DFT results

Within r2SCAN molecular dynamics, the recoil ejection of Ru from the surface of pristine Ru(0001) after an uptake of 7.9 O atoms nm⁻² (single MD trajectory, 11.2 eV outward normal recoil of Ru (9 Ru-Ru, 2 Ru-O surface bonds, depth 1.16 Å below the top atom), cell area 0.76 nm², 0 K) is found to have a restoring force on the ruthenium atom at t = 13.16 fs of 5.68 eV/Å, a restoring force on the ruthenium atom at t = 24.64 fs of 2.16 eV/Å, a restoring force on the ruthenium atom at t = 39.64 fs of 1.78 eV/Å, a restoring force on the ruthenium atom at t = 53.09 fs of 2.49 eV/Å, a restoring force on the ruthenium atom at t = 70.82 fs of 2.65 eV/Å and a restoring force on the ruthenium atom at t = 91.82 fs of 2.76 eV/Å.